compound & symmetry & case & method & remark & result & expt. \\
\hline
ordered BiSbS$_{1.5}$Te$_{1.5}$ & - & ultrathin sheet & optB86b-vdW & - & E$_{vac}$ − E$_{VBM}$ 5.26 eV & - \\
ordered Hg$_{0.5}$Mg$_{0.5}$Te & R3m & neutral Hg$_{\mathrm{Te}}$ center (next to 1 Hg and 3 Mg), 28-atom cell, from the pure elements & DFT (PBEsol) & - & E$_{form}$ 2.07 eV & - \\
HfFeCo$_{4}$ & F$\bar{4}$3m & Au$_{\mathrm{Co}}$ center, 1 in 16 & DFT-LDA & doubtful: it includes the strain energy of another functional's geometry & energy of substitution 0.91 eV & - \\
MgHg$_{2}$SSe$_{2}$ (0 1 0) surface & Cmc2$_{1}$ & 7.3 Å film & r2SCAN meta-GGA & - & surface energy 0.29 J/m^2 & - \\
HfAs (0 0 1) surface & Cmcm & 17.5 Å film & HISS & - & electronic density of states near the Fermi level (within about 0.2 eV) 0.217 states/eV per atom & - \\
CsIO$_{3}$ & Pmn2$_{1}$ & - & r2SCAN meta-GGA & - & unit-cell parameter a 6.631 Å; unit cell dimension b 4.666 Å; unit-cell edge length c 6.616 Å; crystal density 4.994 g/cm^3; average distance from each atom to its closest neighbor 2.095 Å; average bond length from Cs to its 12 closest atoms 3.340 Å & CsIO3 (cubic, Pm-3m): density = 4.85 g/cm³ \\
ordered Pb$_{3}$SnSe$_{1.5}$Te$_{2.5}$ & Amm2 & neutral Pb$_{\mathrm{i}}$ center, 32-atom cell, from the pure elements & DFT (PBEsol) & - & E$_{form}$ 2.33 eV & - \\
DyCu4In & F-43m & Lu substituting for Dy, 1 in 4 & HSE06 hybrid DFT & doubtful: the cells may be in different spin or electronic states, so their differences needn't come from the stated change & electronic density of states near the Fermi level (within about 0.4 eV) 0.160 states/eV per atom; spin polarization near the Fermi level -4.75 %; total spin magnetic moment of the cell 15.05 μ_B; largest local magnetic moment (spin contribution) 5.038 μ_B & - \\
Hf$_{2}$SnS$_{5}$Se & Cm & ultrathin sheet, 1 layer & HSE06+D3(BJ) & - & theoretical VBM–CBM gap 1.58 eV & - \\
CoCl$_{3}$ & C2/m & ultrathin sheet, 1 layer & HSE06 hybrid DFT & - & theoretical min. direct gap 3.571 eV; hole effective mass (harmonic mean over directions) 1.414 m₀ & - \\
Nb$_{5}$W$_{2}$ & I4/mmm & - & r2SCAN+SOC & - & theoretical VBM–CBM gap 0.00 eV & - \\
Au$_{15}$AgIn$_{4}$ & P4/mmm & Zn$_{\mathrm{In}}$ center (site 2 of 2), 1 in 8 & r2SCAN meta-GGA & - & electronic density of states near the Fermi level (within about 0.4 eV) 0.315 states/eV per atom & - \\
Hf$_{4}$CN & I4$_{1}$md & P$_{\mathrm{N}}$ center, 1 in 6 & r2SCAN meta-GGA & - & energy of substitution 2.33 eV & - \\
Li$_{2}$EuGeS$_{4}$ (1 0 0) surface & I$\bar{4}$2m & 9.7 Å film & HSE06 hybrid DFT & - & largest local magnetic moment (spin contribution) 6.935 μ_B & - \\
Zr$_{3}$Se & - & (110)-oriented slab, about 8 Å thick & mTASK & - & work function φ 2.48 eV & - \\
gamma2-Mn$_{5}$Al$_{8}$ & R3m & Co$_{\mathrm{Mn}}$ center (next to 6 Al and 6 Mn), 1 in 10 & HSE06 hybrid DFT & - & electronic density of states near the Fermi level (within about 0.4 eV) 0.339 states/eV per atom; spin polarization near the Fermi level -15.52 %; total spin magnetic moment of the cell 33.89 μ_B; largest local magnetic moment (spin contribution) 4.043 μ_B & - \\